DFT results

Crystal  Space group  Case  Functional  Remark  Result  lab value
ordered Sc₀.₅Al₀.₅N  C2/m  -  DFT-PBE  -  average ε∞ 8.071; zero-frequency electronic refractive index (directional average) 2.841  -
CuSbS2  Pmn21  (100) surface, 7.7 Å film  DFT-PBE  doubtful  N(E) within ~0.2 eV of EF 0.184 states/eV per atom  -
rock-salt YbS  Fm-3m  (001) surface, 8.5 Å film  DFT-PBE  -  vacuum work function 2.47 eV  -
rutile (TiO₂)  -  (001) face, 7.4 Å film  HSEsol  -  CBM depth below vacuum 3.71 eV  TiO2 (rutile, P42/mnm): electron affinity 4 eV (single crystal, derived from Au barrier height, assuming effective mass 9 m0, Au Schottky barrier)